First-principles data

r2SCAN+rVV10 gives MnSeS in R3m (temp. 300 K) a lattice contribution to the thermal conductivity along a within one grain of size 100 nm of 20 W/m-K, a lattice thermal conductivity along the b axis within a single 100 nm grain of 20 W/m-K and an intragrain lattice thermal conductivity along c for a grain size of 100 nm of 1.1 W/m-K.
r2SCAN predicts that Nd2SiO5 in P21/c (at 300 K) has a frequency at which the normalised accumulated lattice thermal conductivity for 100 nm crystallites reaches 50% of 64 cm-1 and a frequency at which the normalised accumulated lattice thermal conductivity for 100 nm crystallites reaches 90% of 209 cm-1.
r2SCAN predicts that ZnBeS2 in Cm (remark: signs depend on the cell's orientation) has a Pockels coefficient r11 of -0.84 pm/V, a Pockels coefficient r42 of 0.65 pm/V, a Pockels coefficient r31 of 0.52 pm/V, a Pockels coefficient r33 of -0.51 pm/V, a Pockels coefficient r23 of 0.49 pm/V and a Pockels coefficient r53 of 0.47 pm/V.
r2SCAN + SOC gives In4SnS8 in R3m (remark: The undoped crystal's own electrons and holes change the coefficient by 10 μV/K or more up to 10¹⁸ per cm³ at 600 K and up to 10¹⁹ at 900 K, and the second set's often at heavier doping and lower temperature too. Those values, of which some even have their sign reversed, hang on the gap, and on giving electrons and holes the same relaxation time. r2SCAN usually makes a gap too narrow. HSE06 gives these bands a gap of 1.26 eV) an undoped a-axis Seebeck coefficient at 600 K of -537 uV/K, an undoped a-axis Seebeck coefficient at 900 K of -350 uV/K, an intrinsic Seebeck coefficient along the c axis at 600 K of -458 uV/K and an intrinsic Seebeck coefficient along the c axis at 900 K of -308 uV/K.
r2SCAN+rVV10 predicts that Cs3Re3S4I4 in Fm-3m (remark: without LO-TO splitting) has a maximum zone-center phonon frequency (no LO-TO splitting) of 422 cm-1.
r2SCAN predicts that YAuO3 in P2_1/m has an average vibrational frequency of the yttrium atoms of 189 cm-1, an average vibrational frequency of the gold atoms of 155 cm-1 and an average vibrational frequency of the oxygen atoms of 449 cm-1.
r2SCAN predicts that Al7C3N3 in P6_3mc has a root-mean-square displacement of Al along one axis at 0 K of 0.044 angstrom, a root-mean-square displacement of C along one axis at 0 K of 0.050 angstrom and a root-mean-square displacement of N along one axis at 0 K of 0.050 angstrom.
r2SCAN gives Gd2VO4(AsO4) in I-4m2 (temp. 600 K) a phonon thermal conductivity (κ_ph) of 4.2 W/m-K, an isotopically pure lattice thermal conductivity of 4.2 W/m-K, a polycrystalline lattice thermal conductivity (100 nm grain size) of 3.3 W/m-K, a phonon thermal diffusivity of 1.5 mm²/s, a constant-volume heat capacity of 2.76 MJ/(m³ K) and a heat-capacity-weighted relative anharmonic linewidth (% of phonon frequency) of 3.6.